Ga migration by the vacancy mechanism in RuSi (Pm-3m) (on Si's site, paired with a vacancy of Si) was studied in PBEsol on r2SCAN geometries (remark: not checked against measurements; may not be converged with the cell's size), where its binding energy of the solute–vacancy pair (positive values mean binding) equals -0.13 eV.
Hf diffusing by the vacancy mechanism in TiSi₂ (Cmcm, No. 63) (on Ti's site, paired with a vacancy of Ti, axes a < c < b) was studied in PBEsol on r2SCAN geometries (remark: not checked against measurements), where its binding energy of the solute–vacancy pair (positive values mean binding) equals 0.05 eV.
Within RPBE on r2SCAN geometries, Sc migration by the vacancy mechanism in IrAl (Pm-3m) (on Ir's site, paired with a vacancy of Ir) (remark: not checked against measurements; may not be converged with the cell's size) is found to have a binding energy of the solute–vacancy pair (positive values mean binding) of 0.28 eV.
Within PBEsol on r2SCAN geometries, Sn migration by the vacancy mechanism in NiSi2 (Fm-3m) (on Si's site, paired with a vacancy of Si) (remark: not checked against measurements) is found to have a binding energy of the solute–vacancy pair (positive values mean binding) of 0.48 eV.
Within RPBE on r2SCAN geometries, Si diffusing by the vacancy mechanism in ScAl (Pm3̄m, No. 221) (starting from Si on Sc's site and a vacancy of Sc, whose lowest pair has Si moved to Al's site) (remark: not checked against measurements; may not be converged with the cell's size; the host rearranges differently round the pair and the lone vacancy) is found to have a binding energy of the solute–vacancy pair (positive values mean binding) of 0.34 eV.
Within PBEsol on r2SCAN geometries, Ca migration by the vacancy mechanism in MoP (P-6m2) (on Mo's site, paired with a vacancy of Mo) (remark: not checked against measurements; a structure wasn't relaxed in its final electronic state) is found to have a binding energy of the solute–vacancy pair (positive values mean binding) of 0.25 eV.
Within PBEsol on r2SCAN geometries, Be diffusing by the vacancy mechanism in NbN (P6̄m2, No. 187) (on Nb's site, paired with a vacancy of Nb) (remark: not checked against measurements) is found to have a binding energy of the solute–vacancy pair (positive values mean binding) of 1.21 eV.
Re diffusing by the vacancy mechanism in Pd₂Si (P6̄2m, No. 189) (on Pd's site, paired with a vacancy of Pd) was studied in PBEsol on r2SCAN geometries (remark: not checked against measurements), where its binding energy of the solute–vacancy pair (positive values mean binding) equals 0.33 eV.
La diffusing by the vacancy mechanism in Nb₄N₃ (I4/mmm, No. 139) (on Nb's site, paired with a vacancy of Nb) was studied in RPBE on r2SCAN geometries (remark: not checked against measurements), where its binding energy of the solute–vacancy pair (positive values mean binding) equals 0.09 eV.